•In≡P2O dangling bond with an added F, near the Al2O3/InP(001) interface with In termination, d = 0.4 Å into InP, measured from interface 1 (Al2O3 on the upper, cation-terminated (001) face of InP) / r2SCAN (remark: one site in one model; includes a wider rearrangement of the stack; the site was built around H, so may be tight; a lower structure may be missing; the passivant also bonds to other atoms; not checked against measurements) / E_b (>0 bound) vs. interstitial F at 9.1 Å in InP, E_F = E_VBM(InP): 1.37 eV / F binding energy, interstitial reference 9.1 Å into the InP (positive = bound), E_F at the InP midgap: 1.37 eV